Simulation summary

| crystal | space group | theory | V/N [Å³ per atom] |
|---|---|---|---|
| sulvanite-type Cu3TaS4 | P-43m | GGA-PBEsol | 20.1 |